Simulation summary

We ran rev-vdW-DF2 on Ga replacing Ge (site 4 of 6) in SnGe3 (#187) (1 of 36 replaced) and found that its substitution energy E_sub is 0.1 eV.
When Sc substituting for Ba in BaNiO3 (P63mc) (1 in 6) is calculated with r2SCAN meta-GGA (remark: doubtful), the substitution energy E_sub is 0.8 eV.
When Mg substituting for Li in LiO (P42/mnm) (1 in 16) is calculated with DFT-LDA (remark: doubtful: it includes the strain energy of another functional's geometry), the substitution energy E_sub is -0.9 eV.
We ran DFT-LDA on Ti substituting for Al in Mg2AgAlTe4 (I-42m) (1 in 5) (remark: doubtful: it includes the strain energy of another functional's geometry) and found that its substitution energy E_sub is 0.8 eV.
When Cu replacing Zr in ZrO2 (zirconium(IV) oxide) (#29) (1 of 8 replaced) is calculated with r2SCAN meta-GGA, the substitution energy E_sub is 11.9 eV.
We ran r2SCAN meta-GGA on Y substituting for Zr in Hf6Zr2Mn (P-62m) (1 in 6) and found that its substitution energy E_sub is 0.6 eV.
We ran DFT (PBEsol) on Au replacing Pd in Pd2Pt9Sb (#123) (1 of 8 replaced) and found that its substitution energy E_sub is 0.3 eV.
We ran PET-OMat-S (machine-learned potential) on Ag replacing Si in B20 cobalt monosilicide (1 of 16 replaced) and found that its substitution energy E_sub is 2.9 eV.
When Au substituting for Ta in TaCr2 (Fd-3m) (1 in 8) is calculated with rev-vdW-DF2 (remark: doubtful: it includes the strain energy of another functional's geometry), the substitution energy E_sub is 1.0 eV.
We ran N12 on Si replacing As in TiBaAs2O8 (#12) (1 of 8 replaced) (remark: doubtful: it includes the strain energy of another functional's geometry) and found that its substitution energy E_sub is -2.5 eV.
We ran DFT (PBEsol) on Fe substituting for Co in CoAuSn2 (P-3m1) (1 in 9) and found that its substitution energy E_sub is 0.6 eV.
We ran DFT (PBEsol) on Ru replacing Al in AlNb2C MAX phase (#194) (1 of 8 replaced) (remark: doubtful) and found that its substitution energy E_sub is 1.6 eV.
We ran DFT-LDA on P replacing Se in PbB2Se4 (#97) (1 of 16 replaced) (remark: doubtful: it includes the strain energy of another functional's geometry) and found that its substitution energy E_sub is 1.5 eV.
When Pd replacing Bi in TaBiBa2O6 (#148) (1 of 4 replaced) is calculated with r2SCAN meta-GGA (remark: doubtful), the substitution energy E_sub is 2.3 eV.
We ran r2SCAN meta-GGA on Ti replacing Nb in RuNbZrC (#187) (1 of 8 replaced) and found that its substitution energy E_sub is -0.5 eV.
We ran r2SCAN meta-GGA on Si replacing Ga (site 1 of 2) in Al2Ga4P3As3 (#115) (1 of 16 replaced) (remark: doubtful) and found that its substitution energy E_sub is 1.7 eV.